formula & system & theory & remark & CTL (+1/0) referenced to the VBM of single-layer WS$_2$ [eV] \\
\hline
S replacing O near the interface of amorphous HfO$_2$ on a single WS$_2$ layer & 0.7 Å from interface 1 in a-HfO$_2$, coordinated by 2 Hf & HISS & one site in one model; a metastable level in HSE06; the same calculation in HSE06 missed its lab check & 0.37 \\